the reaction CH2CO* → CH2C* + O* on Ru(10-11); harmonic transition-state theory on r2SCAN+rVV10//rev-vdW-DF2 (remark: the same calculation in rev-vdW-DF2 missed its lab check on barriers); base-10 logarithm of the forward reaction rate constant in s⁻¹ at 200 °C 4.8; base-10 logarithm of the forward reaction rate constant in s⁻¹ at 300 °C 6.3; base-10 logarithm of the forward reaction rate constant in s⁻¹ at 400 °C 7.3; log10 of the reverse reaction rate per site in s⁻¹ at unit coverages and 300 °C -2.6; log10 of the probability of reaction per surface impingement from the gas at 300 °C 0.0